## Hf₂AuC (hafnium gold carbide) (space group P6₃/mmc)
r2SCAN results
mean atomic volume: 16.4 Å³/atom

## Pd2SnTe (space group P-6m2)
r2SCAN results
worst-axis ρ0λ: 18.9 ×10⁻¹⁶ Ω m²

## plutonium tetrabromide (space group C2/c)
r²SCAN+rVV10 results
conduction-band effective mass: 14.00 m_0

## Y2ScSb2 (space group P4/mbm)
r²SCAN+rVV10 results
mean atomic volume: 26.5 Å³/atom